First-principles data

Within SCAN+rVV10, an As$_{\mathrm{Te}}$ center (site 2 of 4) in Hf$_{4}$ZrSe$_{6}$Te$_{4}$ (P3m1) (1 in 12) (remark: doubtful: it includes the strain energy of another functional's geometry) is found to have a substitutional energy of 0.99 eV.
A Ti$_{\mathrm{Zr}}$ center in Sc$_{3}$ZrGe$_{2}$C$_{2}$ (P3m1) (1 in 4) was studied in GGA-PBEsol, where its substitutional energy equals 0.07 eV.
Co substituting for Zn in Cu2ZnSnS4 (I-4) (1 in 4) was studied in r2SCAN+rVV10 (remark: doubtful: it includes the strain energy of another functional's geometry), where its substitutional energy equals 0.79 eV.
Sb substituting for Ge in Mg3ZnGe2O8 (R-3m) (1 in 4) was studied in r²SCAN, where its substitutional energy equals 2.65 eV.
Within GGA-PBEsol, a Cs$_{\mathrm{Ba}}$ center in BaMgLa$_{2}$O$_{5}$ (Immm) (1 in 5) (remark: doubtful: it relaxed to a cell whose proportions differ from the given one's by over 8%) is found to have a substitutional energy of 3.84 eV.
Ge substituting for P in SrHfP2O8 (C2/m) (1 in 6) was studied in PET-OMat-S (machine-learned potential), where its substitutional energy equals 4.36 eV.
Within DFT-LDA, a Se$_{\mathrm{As}}$ center (next to 1 Al and 3 Ga) in InGaAlAs$_{3}$ (P3m1) (1 in 12) is found to have a substitutional energy of 0.15 eV.
A Ge$_{\mathrm{Zn}}$ center in Ba$_{2}$ZnO$_{3}$ (C2/c) (1 in 4) was studied in BEEF-vdW (remark: doubtful: it includes the strain energy of another functional's geometry), where its substitutional energy equals 0.79 eV.
Within GGA-PBEsol, a Sb$_{\mathrm{Ge}}$ center (site 1 of 4) in Ni$_{6}$PtGe$_{4}$ (P3m1) (1 in 12) is found to have a substitutional energy of -0.02 eV.
A Sn$_{\mathrm{In}}$ center (site 1 of 2) in Na$_{3}$InP$_{2}$ (P2$_{1}$/c) (1 in 8) was studied in GGA-PBEsol (remark: doubtful), where its substitutional energy equals 0.59 eV.
P substituting for Si (next to 2 Ge and 2 Si) in Ge3Si5 (P-4m2) (1 in 20) was studied in HSE, where its substitutional energy equals 0.56 eV.
Within r2SCAN-L, a Mg$_{\mathrm{Zn}}$ center (site 1 of 3) in CaZn$_{11}$ (I4$_{1}$/amd) (1 in 22) (remark: doubtful: it includes the strain energy of another functional's geometry) is found to have a substitutional energy of -0.39 eV.
B substituting for Ge in half-Heusler ZrNiGe (F-43m) (1 in 8) was studied in HSE (remark: doubtful: it includes the strain energy of another functional's geometry), where its substitutional energy equals 3.24 eV.
An O$_{\mathrm{N}}$ center (next to 1 Al, 2 Ga and 1 In) in InGa$_{5}$Al$_{2}$N$_{8}$ (C222) (1 in 16) was studied in GGA-PBEsol, where its substitutional energy equals -1.14 eV.
A Pd$_{\mathrm{Ir}}$ center in CaZrIr$_{4}$Si$_{4}$ (P4/mmm) (1 in 12) was studied in r²SCAN, where its substitutional energy equals 0.67 eV.
In substituting for Hg in Cd3HgS2Se2 (R3m) (1 in 4) was studied in PET-MAD-S 1.6 (machine-learned potential), where its substitutional energy equals -0.96 eV.
Within GGA-PBEsol, a Li$_{\mathrm{Al}}$ center in rhombohedral BiAlO$_{3}$ (1 in 8) is found to have a substitutional energy of 5.70 eV.
Within r2SCAN+rVV10+SOC, a Ti$_{\mathrm{Sr}}$ center in SrSnO$_{3}$ (Imma) (1 in 8) is found to have a substitutional energy of 3.37 eV.
A Se$_{\mathrm{P}}$ center in ZnSnPSb (I2$_{1}$2$_{1}$2$_{1}$) (1 in 8) was studied in r²SCAN, where its substitutional energy equals -0.03 eV.
Within vdW-DF3-opt2, an Y$_{\mathrm{Bi}}$ center (site 2 of 2) in GeBi$_{4}$Te$_{7}$ (P$\bar{3}$m1) (1 in 16) (remark: doubtful: it includes the strain energy of another functional's geometry) is found to have a substitutional energy of -2.91 eV.
Within GGA-PBEsol, Se substituting for S (3-fold site) in Tl2Cu2ZrS4 (P-1) (1 in 12) is found to have a substitutional energy of 0.35 eV.
A Gd$_{\mathrm{Nb}}$ center in L10 NbIr (1 in 16) was studied in r²SCAN, where its substitutional energy equals 1.06 eV.
In substituting for Cd in SrCd2As2 (P-3m1) (1 in 12) was studied in r²SCAN (remark: doubtful), where its substitutional energy equals 0.68 eV.
A Nb$_{\mathrm{Mo}}$ center in MoAl$_{12}$ (Im$\bar{3}$) (1 in 4) was studied in PET-MAD-S 1.6 (machine-learned potential), where its substitutional energy equals 0.35 eV.